triclinic GaB4As3PSb (space group P1) by r2SCAN+rVV10+SOC => ΔH_mix relative to GaB4P4Sb (I-4) and GaB4As4Sb (I-4) 1.518 meV atom⁻¹